Calculated properties

- ordered Sn1.5Ge1.5N4 [Pm, no. 6], neutral Sn-site vacancy (site 1 of 3), 28-atom cell: PBE net spin moment of the cell 4.001 μB, largest spin moment on one atom 0.593 μB
- (010)-oriented CoNiGeSi surface [Pmc21, no. 26], 17.2 Å film: LDA theoretical band gap 0.00 eV
- (101)-oriented tetragonal Ba122 surface [I4/mmm, no. 139], 11.2 Å film: PBEsol (remark: doubtful) mean distance to the nearest neighbour 2.474 Å, distance between the film's outermost nuclei 10.11 Å, shortest distance between two atoms 2.234 Å
- TaWS4 [P-6m2, no. 187]: rev-vdW-DF2 density of states within about 0.4 eV of the Fermi level 0.337 states/eV per atom
- AlBP2 [P-4m2, no. 115]: B3LYP theoretical widest gap near the Fermi level 2.046 eV, theoretical gap between filled and empty levels 2.046 eV
- BaGa3Sn2 [P-3m1]: PBEsol volume 24.9 Å³ per atom
- (110)-oriented B11 ZrAg surface [P4/nmm, no. 129], 4.9 Å film: LDA density of states within about 0.2 eV of the Fermi level 1.129 states/eV per atom
- (001)-oriented Ti4VN5 surface [Immm, no. 71], 14.8 Å film: r2SCAN surface energy 2.94 J/m²
- tetragonal PdO [P42/mmc], neutral Pd interstitial, 32-atom cell, Pd-rich: r2SCAN (remark: doubtful: it includes the strain energy of another functional's geometry) formation energy 2.77 eV
- stannite Cu2HgSiTe4 [I-42m], Al substituting for Si, 1 in 4: revTPSS (remark: doubtful: it includes the strain energy of another functional's geometry) substitution energy -0.83 eV
- (100)-oriented Si2CN4 surface [Aea2, no. 41], 13.8 Å film: PW91 electron affinity 2.88 eV
- 4H-zinc sulfide [P63mc, no. 186], Ga-for-Zn substitution (site 2 of 2), under +1.6% of biaxial strain in the (0001) plane, 1 in 16: LDA (remark: doubtful: it includes the strain energy of another functional's geometry) substitution energy 1.48 eV